Simulation summary

crystal & symmetry & theory & result \\
\hline
PaSiO$_4$F & #12 & r²SCAN & Pa-site V$_{zz}$ 16.0 ×10²¹ V/m²; protactinium electric field gradient (EFG) asymmetry parameter 0.45; Si-site V$_{zz}$ 1.94 ×10²¹ V/m²; silicon electric field gradient (EFG) asymmetry parameter 0.50; F-site V$_{zz}$ 4.47 ×10²¹ V/m²; fluorine electric field gradient (EFG) asymmetry parameter 0.17 \\
FeMoO4F & P4/nmm & r2SCAN+U & O-site V$_{zz}$ 4.45 ×10²¹ V/m²; oxygen electric field gradient (EFG) asymmetry parameter 0.29; abs(C$_Q$) for O 2.76 MHz; maximum oxygen nuclear quadrupole resonance (NQR) frequency 0.814 MHz; F-site V$_{zz}$ 12.1 ×10²¹ V/m²; fluorine electric field gradient (EFG) asymmetry parameter 0.00 \\